DFT results

- amorphous In-Ga-Zn oxide (In:Ga:Zn = 1:3:6), Ga atom (bonded to 4 O; 3.56 Å from the defect) at an O vacancy holding two H (charge 0; as two H on metals; the missing O was bonded to 1 Ga and 3 Zn; nearest metals Ga at 1.6 Å, Zn at 2.1 Å, Zn at 2.2 Å, Zn at 2.7 Å and Zn at 3.4 Å): r²SCAN (remark: such values missed their lab check; a learned potential made the glass; the sign means little, as η is near 1) ⁷¹Ga quadrupolar coupling constant C_Q -14.6 MHz, quadrupolar asymmetry parameter ηQ 0.94
- amorphous indium gallium zinc oxide with an atomic ratio of In:Ga:Zn = 1:4:1, Ga atom (with a share of the trapped electrons; neighbours O at 1.93, 1.95 and 2.14 Å; H at 1.80 Å; nearest metal Ga at 2.47 Å; 1.28 Å from the defect) at an O vacancy holding one H (charge -1; as H on metal; the missing O was bonded to 2 Ga and 1 Zn; nearest metals Ga at 1.3 Å, Ga at 1.7 Å, Zn at 2.1 Å, Ga at 3.0 Å and Ga at 3.5 Å): LAK on r2SCAN geometries (remark: such values missed their lab check; a learned potential made the glass; metals trap two of the electrons, and in HSE06 such forms are almost never as stable as charge +1) ⁷¹Ga quadrupolar coupling constant C_Q 11.9 MHz, quadrupolar asymmetry parameter ηQ 0.67
- amorphous Ga2O3, Ga atom (bonded to 6 O; to 5 O without the defect; 2.58 Å from the defect) at interstitial H (charge -1; as a hydroxyl; nearest metals Ga at 2.4 Å, Ga at 2.4 Å, Ga at 2.6 Å, Ga at 2.6 Å and Ga at 2.6 Å): HSE06 on r2SCAN geometries (remark: such values missed their lab check; a learned potential made the glass; metals trap two of the electrons; includes a lasting rearrangement of the glass) ⁷¹Ga quadrupolar coupling constant C_Q 11.2 MHz
- amorphous In-Ga oxide (In:Ga = 1:5), Ga atom (bonded to 4 O at 1.80 to 1.88 Å) (the lower in coupling of 2 such), defect-free, quenched sample 7: r²SCAN (remark: such values missed their lab check; a learned potential made the glass) ⁷¹Ga quadrupolar coupling constant C_Q -20.0 MHz, quadrupolar asymmetry parameter ηQ 0.41
- amorphous Ga-Zn oxide (Ga:Zn = 1:1), Ga atom (bonded to 4 O at 1.81 to 1.87 Å), defect-free, quenched sample 5: r²SCAN (remark: such values missed their lab check; a learned potential made the glass) ⁷¹Ga quadrupolar coupling constant C_Q 15.8 MHz, quadrupolar asymmetry parameter ηQ 0.49
- amorphous ternary oxide containing gallium and zinc in a mole ratio of 5 to 1, Ga atom (bonded to 4 O; to 5 O without the defect; 2.64 Å from the defect) at an O vacancy holding two H (charge +2; as one H on metal and a hydroxyl; the missing O was bonded to 3 Ga; nearest metals Ga at 1.6 Å, Ga at 2.6 Å, Ga at 3.0 Å, Ga at 3.3 Å and Ga at 3.3 Å): LAK on r2SCAN geometries (remark: such values missed their lab check; a learned potential made the glass) ⁷¹Ga quadrupolar coupling constant C_Q 21.3 MHz
- amorphous indium gallium zinc oxide with an atomic ratio of In:Ga:Zn = 2:3:1, Ga atom (bonded to 5 O; 3.75 Å from the defect) at an O vacancy (charge 0; the missing O was bonded to 2 In, 1 Ga and 1 Zn; nearest metals Zn at 1.4 Å, In at 1.8 Å, In at 2.3 Å, Ga at 2.7 Å and Ga at 3.8 Å): LAK on r2SCAN geometries (remark: such values missed their lab check; a learned potential made the glass) ⁷¹Ga quadrupolar coupling constant C_Q -12.3 MHz
- amorphous In-Ga-Zn oxide (In:Ga:Zn = 2:1:3), Ga atom (bonded to 4 O at 1.81 to 1.86 Å), defect-free, quenched sample 7: HSE06 on r2SCAN geometries (remark: such values missed their lab check; a learned potential made the glass) ⁷¹Ga quadrupolar coupling constant C_Q 10.1 MHz
- amorphous ternary oxide containing gallium and zinc in a mole ratio of 2 to 1, Ga atom (bonded to 4 O at 1.84 to 1.87 Å), quenched sample no. 7, free of defects: HSE06 on r2SCAN geometries (remark: such values missed their lab check; a learned potential made the glass) ⁷¹Ga quadrupolar coupling constant C_Q -16.1 MHz
- amorphous ternary oxide containing indium and gallium in a mole ratio of 1 to 2, Ga atom (bonded to 4 O at 1.83 to 1.94 Å), quenched sample no. 5, free of defects: HSE06 on r2SCAN geometries (remark: such values missed their lab check; a learned potential made the glass) ⁷¹Ga quadrupolar coupling constant C_Q -21.7 MHz
- amorphous In-Ga oxide (In:Ga = 2:1), Ga atom (bonded to 4 O at 1.80 to 1.97 Å), defect-free, quenched sample 5: HSE06 on r2SCAN geometries (remark: such values missed their lab check; a learned potential made the glass) ⁷¹Ga quadrupolar coupling constant C_Q 31.9 MHz
- amorphous ternary oxide containing gallium and zinc in a mole ratio of 1 to 2, Ga atom (bonded to 4 O; 2.46 Å from the defect) at interstitial H (charge -1; as H on metal; nearest metals Zn at 1.6 Å, Zn at 2.0 Å, Zn at 2.4 Å, Ga at 2.5 Å and Ga at 2.9 Å): HSE06 on r2SCAN geometries (remark: such values missed their lab check; a learned potential made the glass; usually not the lowest form at this charge; includes a lasting rearrangement of the glass) ⁷¹Ga quadrupolar coupling constant C_Q 23.2 MHz
- amorphous indium gallium zinc oxide with an atomic ratio of In:Ga:Zn = 3:2:1, Ga atom (bonded to 5 O; 3.95 Å from the defect) at an O vacancy holding one H (charge -1; as H on metal; the missing O was bonded to 2 In and 1 Ga; nearest metals Ga at 1.7 Å, In at 1.8 Å, In at 2.2 Å, Ga at 3.1 Å and Ga at 3.4 Å): r²SCAN (remark: such values missed their lab check; a learned potential made the glass; it may ionize in a larger cell; metals trap two of the electrons, and in HSE06 such forms are almost never as stable as charge +1) ⁷¹Ga quadrupolar coupling constant C_Q 17.8 MHz, quadrupolar asymmetry parameter ηQ 0.52
- amorphous indium gallium zinc oxide with an atomic ratio of In:Ga:Zn = 1:1:4, Ga atom (bonded to 4 O at 1.82 to 1.88 Å), quenched sample no. 5, free of defects: HSE06 on r2SCAN geometries (remark: such values missed their lab check; a learned potential made the glass) ⁷¹Ga quadrupolar coupling constant C_Q 11.2 MHz
- amorphous InGaZnO4 (a-InGaZnO4), Ga atom (bonded to 4 O; 3.02 Å from the defect) at interstitial H (charge -1; as a hydroxyl; nearest metals Ga at 2.6 Å, Ga at 2.7 Å, In at 2.9 Å, Ga at 3.0 Å and Ga at 3.4 Å): r²SCAN (remark: such values missed their lab check; a learned potential made the glass; metals trap two of the electrons, and in HSE06 such forms are almost never as stable as charge +1; includes a lasting rearrangement of the glass) ⁷¹Ga quadrupolar coupling constant C_Q -27.9 MHz, quadrupolar asymmetry parameter ηQ 0.59
- amorphous indium gallium zinc oxide with an atomic ratio of In:Ga:Zn = 2:1:2, Ga atom (bonded to 4 O at 1.83 to 1.87 Å), quenched sample no. 7, free of defects: HSE06 on r2SCAN geometries (remark: such values missed their lab check; a learned potential made the glass) ⁷¹Ga quadrupolar coupling constant C_Q -10.6 MHz
- amorphous In-Ga-Zn oxide (In:Ga:Zn = 1:3:2), Ga atom (bonded to 4 O; 2.67 Å from the defect) at interstitial H (charge -1; as a hydroxyl; nearest metals Ga at 2.4 Å, Ga at 2.7 Å, Ga at 2.7 Å, Zn at 2.7 Å and Zn at 2.7 Å): LAK on r2SCAN geometries (remark: such values missed their lab check; a learned potential made the glass; metals trap two of the electrons, and in HSE06 such forms are almost never as stable as charge +1; includes a lasting rearrangement of the glass; the sign means little, as η is near 1) ⁷¹Ga quadrupolar coupling constant C_Q 25.7 MHz
- amorphous In-Ga oxide (In:Ga = 1:1), Ga atom (bonded to 6 O; 4.00 Å from the defect) at an O vacancy (charge +2; the missing O was bonded to 1 In and 2 Ga; nearest metals In at 2.2 Å, Ga at 2.4 Å, Ga at 2.8 Å, In at 2.9 Å and In at 3.4 Å): LAK on r2SCAN geometries (remark: such values missed their lab check; a learned potential made the glass; includes a lasting rearrangement of the glass) ⁷¹Ga quadrupolar coupling constant C_Q 17.4 MHz